With MACE-MPA-0 (machine-learned potential), we obtain for Au1 Hf2 Pt1 in Cmmm a bulk modulus B0 of 151 GPa.

Calculations on Cl6 Cs2 Sn1 Zn1 in Fm-3m with DFT (PBEsol) yield a bulk modulus B0 of 34 GPa.

Calculations on Al4 Co2 Mn1 in R-3m with HSE06 hybrid DFT (remark: not the ground state) yield a bulk modulus B0 of 137 GPa.

With rVV10, we obtain for Ag1 C2 Cu1 N2 O2 in C2/m a bulk modulus B0 of 24 GPa.